{"formula": "VN", "sg": "#194", "xc": "WC", "DOS(EF) [states/eV per atom]": 0.556, "mean magnitude of the group velocity on the Fermi surface [10⁵ m/s]": 2.413}
{"formula": "Si2GeSn", "sg": "Pm", "case": "+3% biaxial strain in the (010) plane", "xc": "GGA-PBE", "strain energy [meV per atom]": 18.11, "⟨σ∥⟩ (tension positive) [GPa]": 3.634}
{"formula": "4H-ZnS", "case": "biaxially strained by -0.8% in the (0001) plane", "xc": "PET-MAD-S 1.6 (machine-learned potential)", "strain energy [meV per atom]": 1.207, "⟨σ∥⟩ (tension positive) [GPa]": -1.246}
{"formula": "AlSb", "sg": "#123", "xc": "GGA-PBE", "unit-cell edge length a [Å]": 3.457, "unit-cell parameter c [Å]": 3.784, "mass per unit volume [g/cm³]": 5.462, "mean distance to the closest neighbouring atom [Å]": 3.091, "experiment": "AlSb (cubic, F-43m): density 4.26 g/cm³ (298 K)"}
{"formula": "Ta₂NbVO₁₀", "sg": "#6", "xc": "LDA", "mh* (harmonic average over directions) [m_e]": 1.920}
{"formula": "Cd₂SeTe", "sg": "#31", "case": "+4.5% [001]/[100] shear strain", "xc": "HSE06@PBE", "theoretical smallest direct gap [eV]": 0.998}
{"formula": "Ni₈Ge₃Si₅", "sg": "#8", "xc": "r²SCAN", "theoretical band-gap energy [eV]": 0.0}
{"formula": "zinc-blende GaSb", "sg": "F-43m", "xc": "RPBE", "volume per atom [Å3/atom]": 31}